Computed values

PBEsol ΔSCF on r2SCAN+rVV10 geometries predicts that a surface Zn atom (bonded to 3 O, and to S of the adsorbate; 1.1 Å below the adsorbate-free surface's top heavy atom) beside reacted H2S (split into SH (on Zn) and H (on O)) on hydroxylated wurtzite ZnO(0001) surface with 5.6 OH per nm² in bridge sites (adsorbate coverage of 0.92 per nm²) (remark: its lab check passed, but had no case like this; the slab has an unscreened polarization field; the slab's own field lowers the top's lines by roughly 0.2 eV against the substrate's; its calibration, in a metal, may not carry over; other products may be lower) has a Zn 2p3/2 core-electron binding energy (CEBE) from the adsorbate-free substrate's vacuum level on a scale anchored to one measured line of 1024.44 eV.
r2SCAN ΔSCF on r2SCAN+rVV10 geometries predicts that a surface Zn atom (bonded to 3 O, and to C of the adsorbate; 1.7 Å below the adsorbate-free surface's top heavy atom) beside intact adsorbed Pt(MeCp)Me3 on clean amorphous InGaZnO₄ surface (adsorbate coverage of 0.86 per nm²) (remark: its lab check passed, but had no case like this; one small patch, and a learned potential made the glass; its calibration, in a metal, may not carry over) has a Zn 2p3/2 core-electron binding energy (CEBE) from the adsorbate-free substrate's vacuum level on a scale anchored to one measured line of 1027.38 eV.